Task: estimate the DFT-r2SCAN result for TlInB₂O₆ (No. 148) (biaxial ε_∥ = -1%, (11-20) plane).
Answer: lattice constant c 15.65 Å, density 6.647 g/cm³, mean distance to the nearest neighbour 1.540 Å, shortest distance from In to its first shell of neighbours 2.146 Å, longest distance from In to its first shell of neighbours 2.171 Å and strain normal to the (11-20) plane 0.883 %